rutile TiO2 [P42/mnm], Cu on Ti's site, charge 0, spin 3/2, about C1 symmetry, nucleus: Ti with 6 O at 1.88 to 2.10 Å, 3.49 Å from the atom with the most spin by PBEsol on HSE06 geometries (remark: not checked against measurements; a lower, rearranged state exists) -> ⁴⁷Ti quadrupolar coupling constant -15.0 MHz